Simulation summary

orthorhombic PdSeSi (Pca21) was studied in r2SCAN+rVV10, where its volume equals 17.7 Å³/atom.

Ba2SrNiNb2O9 (P-3m1) was studied in r²SCAN, where its volume equals 13.3 Å³/atom.